First-principles data

Compound & Case & Method & Remark & Result \\
\hline
hydroxylated monoclinic ZrO2(-111), with 4.5 bridging OH per nm² & reaction O-H* + HfCl4 → O-HfCl3* + HCl at a full inhibitor layer of butylphosphonic acid (bound by BuPO3H2 + OH* → PC4H10O3* + H2O; 4.5 per nm²), 1.33 nm² cell, gas at 10 Pa & transition-state theory on HSE06-D3(BJ)//r2SCAN+rVV10 & not checked against measurements; from a constrained structure, not a true saddle; the reference layer relaxed to a lower form; with estimated vibrations & log10 of the surface reaction rate constant relative to the adsorbed state, k in s⁻¹, T = 250 °C -33.0 \\
OH-terminated amorphous Al2O3 (7.2 OH nm⁻²) & reaction O-H* + Ru(tmm)(CO)3 → O-Ru(CO)3(tmm·H)* (Ru(tmm)(CO)3 = tricarbonyl(trimethylenemethane)ruthenium) at a full inhibitor layer of ethanol (bound by EtOH + OH* → C2H5O* + H2O; 5.4 per nm²), less one molecule per cell,, 1.11 nm² cell, gas at 10 Pa & transition-state theory on rev-vdW-DF2//r2SCAN+rVV10 & not checked against measurements; one patch of a glass that a learned potential made; the slab has a lower form; with estimated vibrations & log10 of the surface reaction rate constant relative to the adsorbed state, k in s⁻¹, T = 250 °C -14.4 \\
OH-terminated amorphous SiO2 (4.1 OH nm⁻²) & reaction Ru(tmm)(CO)3 → Ru(tmm)(CO)2* + CO (Ru(tmm)(CO)3 = tricarbonyl(trimethylenemethane)ruthenium) at a full inhibitor layer of butanoic acid (bound by nPrCOOH + OH* → C4H7O2* + H2O; 3.4 per nm²), less one molecule per cell,, 1.45 nm² cell, gas at 10 Pa & transition-state theory on HSE06-D3(BJ)//r2SCAN+rVV10 & not checked against measurements; an unconfirmed saddle; one patch of a glass that a learned potential made; the slab has a lower form; with estimated vibrations & log10 of the surface reaction rate constant relative to the adsorbed state, k in s⁻¹, T = 250 °C -3.8 \\
bare Cu(111) & reaction RuO4 → RuO3* + O* at a full inhibitor layer of butylphosphonic acid (bound by BuPO3H2 → PC4H10O3* + ½ H2; 5.4 per nm²), 1.48 nm² cell, gas at 10 Pa & transition-state theory on optB88-vdW//r2SCAN+rVV10 & not checked against measurements; a higher saddle may lie on the way; from a constrained structure, not a true saddle; the adsorbed precursor is ionized, so this holds only at about one per cell; the inhibitors move aside, over an unknown barrier; with estimated vibrations & log10 of the surface reaction rate constant relative to the adsorbed state, k in s⁻¹, T = 250 °C -12.2 \\
OH-terminated amorphous HfO2 (6.7 OH nm⁻²) & reaction O-H* + Hf(NEtMe)4 → O-Hf(NEtMe)3* + HNEtMe (Hf(NEtMe)4 = tetrakis(ethylmethylamido)hafnium) at a full inhibitor layer of butanethiol (bound by BuSH + OH* → C4H9S* + H2O; 3.3 per nm²), 1.19 nm² cell, gas at 10 Pa & transition-state theory on rev-vdW-DF2//r2SCAN+rVV10 & not checked against measurements; from a constrained structure, not a true saddle; one patch of a glass that a learned potential made; with estimated vibrations & log10 of the surface reaction rate constant relative to the adsorbed state, k in s⁻¹, T = 250 °C -5.1 \\
a-Si2N2O with mixed termination (1.7 NH2 + 3.4 OH + 3.4 NH per nm²) & reaction O-H* + AsH3 → O-AsH2* + H2, 1.18 nm² cell, gas at 10 Pa & transition-state theory on ωB97M-V//r2SCAN+rVV10 & r2SCAN+rVV10 missed its lab check on sticking probabilities; its edge-sharing tetrahedra may be unusually reactive; one patch of a glass that a learned potential made; the slab has a lower form; with estimated vibrations & log10 of the surface reaction rate constant relative to the adsorbed state, k in s⁻¹, T = 250 °C -13.7 \\
clean Ru(0001) & reaction HfCp(NMe2)3 → Hf(C5H5)(NMe2)2* + NMe2* (HfCp(NMe2)3 = (cyclopentadienyl)tris(dimethylamido)hafnium) at a full inhibitor layer of methanesulfonic acid (bound by MeSO3H → CH3SO3* + ½ H2; 5.7 per nm²), less one molecule per cell,, 1.57 nm² cell, gas at 10 Pa & transition-state theory on rev-vdW-DF2//r2SCAN+rVV10 & not checked against measurements; a structure isn't fully relaxed; from a constrained structure, not a true saddle; the inhibitors move aside, over an unknown barrier; with estimated vibrations & log10 of the surface reaction rate constant relative to the adsorbed state, k in s⁻¹, T = 250 °C -30.3 \\
H-passivated Si(110) with a single H bonded to every outermost Si atom & reaction Si-H* + SiHCl3 → Si-SiCl3* + H2, 1.25 nm² cell, gas at 10 Pa & transition-state theory on rev-vdW-DF2//r2SCAN+rVV10 & this method missed its lab check on sticking probabilities; with estimated vibrations & log10 of the surface reaction rate constant relative to the adsorbed state, k in s⁻¹, T = 250 °C -11.6 \\
amorphous Si3N4 with surface densities of 4.3 NH2 and 4.3 NH per nm² & reaction N-H* + Ru(tmm)(CO)3 → N-Ru(CO)3(tmm·H)* (Ru(tmm)(CO)3 = tricarbonyl(trimethylenemethane)ruthenium) at a full inhibitor layer of benzenethiol (bound by PhSH + NH2* → C6H5S* + NH3; 3.4 per nm²), 1.16 nm² cell, gas at 10 Pa & transition-state theory on HSE06-D3(BJ)//r2SCAN+rVV10 & not checked against measurements; from a constrained structure, not a true saddle; its edge-sharing tetrahedra may be unusually reactive; one patch of a glass that a learned potential made; the slab has a lower form; with estimated vibrations & log10 of the surface reaction rate constant relative to the adsorbed state, k in s⁻¹, T = 250 °C -27.1 \\
bare Pt(111) & reaction Ru(tmm)(CO)3 → C7H5O3Ru* + H* (by C-H scission; Ru(tmm)(CO)3 = tricarbonyl(trimethylenemethane)ruthenium) at a full inhibitor layer of acetylacetone (enol) (bound by Hacac → C5H7O2* + ½ H2; 2.4 per nm²), 1.67 nm² cell, gas at 10 Pa & transition-state theory on optB88-vdW//r2SCAN+rVV10 & not checked against measurements; with estimated vibrations & log10 of the surface reaction rate constant relative to the adsorbed state, k in s⁻¹, T = 250 °C -15.8 \\
bare W(110) & reaction [C5H14NSi]* + Ru(EtCp)2 → EtCp* + [C5H14NSi]Ru(EtCp)* (Ru(EtCp)2 = bis(ethylcyclopentadienyl)ruthenium) at a full inhibitor layer of (dimethylamino)trimethylsilane (bound by SiMe3(NMe2) → SiC5H14N* + ½ H2; 2.0 per nm²), 1.48 nm² cell, gas at 10 Pa & transition-state theory on optB88-vdW//r2SCAN+rVV10 & not checked against measurements; from a constrained structure, not a true saddle; with estimated vibrations & log10 of the surface reaction rate constant relative to the adsorbed state, k in s⁻¹, T = 250 °C -35.1 \\
clean Mo(110) & reaction MoO2Cl2 → MoO2Cl2* (between the inhibitors) at a full inhibitor layer of butylamine (bound by BuNH2 → C4H10N* + ½ H2; 5.9 per nm²), 1.54 nm² cell, gas at 10 Pa & transition-state theory on rev-vdW-DF2//r2SCAN+rVV10 & not checked against measurements; from a constrained structure, not a true saddle; the adsorbed precursor is ionized, so this holds only at about one per cell; the inhibitors move aside, over an unknown barrier; the top may be a constrained point on the way into the layer; with estimated vibrations & log10 of the surface reaction rate constant relative to the adsorbed state, k in s⁻¹, T = 400 °C -5.8 \\
clean TiSi2(001) with the C54 structure & reaction Hf(NMe2)4 → Hf(NMe2)3* + NMe2* (Hf(NMe2)4 = tetrakis(dimethylamido)hafnium) at a full inhibitor layer of pyridine (bound by pyridine → C5H4N* + H*; 3.8 per nm²), 1.57 nm² cell, gas at 10 Pa & transition-state theory on optB88-vdW//r2SCAN+rVV10 & not checked against measurements; an unconfirmed saddle; the inhibitors move aside, over an unknown barrier; the slab has a lower form; with estimated vibrations & log10 of the surface reaction rate constant relative to the adsorbed state, k in s⁻¹, T = 250 °C -19.2 \\
pristine (100) surface of TiN & reaction [C4H9S]* + Ru(EtCp)(dmpd) → dmpd* + [C4H9S]Ru(EtCp) (Ru(EtCp)(dmpd) = (2,4-dimethylpentadienyl)(ethylcyclopentadienyl)ruthenium) at a full inhibitor layer of butanethiol (bound by BuSH → C4H9S* + ½ H2; 5.6 per nm²), 1.78 nm² cell, gas at 10 Pa & transition-state theory on optB88-vdW//r2SCAN+rVV10 & not checked against measurements; from a constrained structure, not a true saddle; the reference layer relaxed to a lower form; with estimated vibrations & log10 of the surface reaction rate constant relative to the adsorbed state, k in s⁻¹, T = 250 °C -67.4 \\
OH-terminated amorphous Ta2O5 (4.7 OH nm⁻²) & reaction Ru(tmm)(CO)3 → Ru(tmm)(CO)2* + CO (Ru(tmm)(CO)3 = tricarbonyl(trimethylenemethane)ruthenium) at a full inhibitor layer of butanethiol (bound by BuSH + OH* → C4H9S* + H2O; 3.1 per nm²), less one molecule per cell,, 1.27 nm² cell, gas at 10 Pa & transition-state theory on rev-vdW-DF2//r2SCAN+rVV10 & not checked against measurements; an unconfirmed saddle; one patch of a glass that a learned potential made; the slab has a lower form; with estimated vibrations & log10 of the surface reaction rate constant relative to the adsorbed state, k in s⁻¹, T = 250 °C -7.9 \\
OH-terminated amorphous TiO2 (4.1 OH nm⁻²) & reaction butanal → C4H7O* + H* (as an enolate), 1.46 nm² cell, gas at 10 Pa & transition-state theory on ωB97M-V//r2SCAN+rVV10 & r2SCAN+rVV10 missed its lab check on sticking probabilities; one patch of a glass that a learned potential made; with estimated vibrations & log10 of the surface reaction rate constant relative to the adsorbed state, k in s⁻¹, T = 250 °C -0.7 \\